Simulation summary

TASK on r2SCAN+rVV10 geometries run on a shorted capacitor of polar (Pca21) Hf0.5Zr0.5O2 (001) between W(110) electrodes, 8 cation planes thick, ordered alloy, bcc W strained to fit the film, abrupt single-domain model, polarization counted from cubic fluorite, with Ru in place of the metal of the electrode's first plane at its top interface, polarized toward the top interface (remark: not checked against measurements; an electrode reconstructed) finished: ΔSBH_n (top interface, relative to unmodified) = 0.47 eV
r2SCAN+rVV10 run on a shorted capacitor of wurtzite Al0.67Sc0.33N (0001) between Pt(111) electrodes, 8 cation planes thick, ordered alloy with zigzag chains of the rarer cation, fcc Pt strained to fit the film, abrupt single-domain model, with Ru in place of the metal of the electrode's first plane at its top interface, polarized away from the top interface (remark: not checked against measurements; an electrode reconstructed) finished: ΔSBH_n (top interface, relative to unmodified) = -0.25 eV